Simulation summary

DFT (r2SCAN) gives a beryllium dopant on an aluminum site (Be$_{\mathrm{Al}}$) in GaAl$_7$N$_8$ (space group Cm) (ordered compound, not a random alloy, Wyckoff site 4b, 4 × N at d$_{avg}$ = 1.89 Å) a d$_{NN}$(Be–N) at q = 0 of 1.70 Å and a displacement of Be from the lattice site in charge state 0 of 0.40 Å.